Simulation summary

Crystal & Symmetry & System & measured & Theory & Result \\
\hline
tetragonal K$_{2}$In$_{2}$IClBr$_{2}$ & P4mm & at the lattice parameters of Tl$_{2}$In$_{2}$IClBr$_{2}$ & - & DFT-PBE & mean distance to the nearest neighbour 3.271 Å; mean distance from the K site to its 2 nearest neighbours 3.146 Å \\
BaMo$_{6}$S$_{8}$ Chevrel phase & - & +0.8% (0001) biaxial strain & unstrained BaMo6S8 (Chevrel phase, rhombohedral, R-3): a = 9.297, c = 11.773 Å (295 K, neutron powder diffraction) & DFT-PBEsol & lattice constant a 9.229 Å; lattice constant c 11.70 Å; density 5.597 g/cm³; mean distance to the nearest neighbour 2.434 Å; shortest distance from S to its first shell of neighbours 2.367 Å; longest distance from S to its first shell of neighbours 2.575 Å \\
HfZrSSe3 & P3m1 & +0.75% biaxial strain in the (0001) plane & - & PBE+D3(BJ) & strain normal to the (0001) plane -0.305 % \\
SnSi7 & P-43m & - & - & PBE0 & calculated band gap 1.43 eV \\
hexagonal IrAgGa$_{6}$ & P$\bar{6}$m2 & pressure: 6 GPa & - & DFT-PBEsol & lattice constant a 4.361 Å; lattice constant c 7.885 Å; density 9.187 g/cm³; mean distance to the nearest neighbour 2.549 Å; shortest distance from Ir to its first shell of neighbours 2.518 Å; longest distance from Ir to its first shell of neighbours 2.840 Å \\
cubic Laves phase ZrCr$_{2}$ & - & - & a = 7.207 Å (C15); ZrCr2 (phase not stated): density 6.8 g/cm³ & DFT-PBEsol & density 7.405 g/cm³; mean distance to the nearest neighbour 2.635 Å; lattice constant a 7.049 Å; mean distance from the Cr site to its 6 nearest neighbours 2.492 Å \\
VTe$_{2}$ & - & nanosheet & - & DFT-PBEsol & net magnetic moment 0.32 μB per atom \\
cubic ScNiBi & F$\bar{4}$3m & at the lattice parameters of YNiBi & - & DFT-PBE & calculated band gap 0.18 eV \\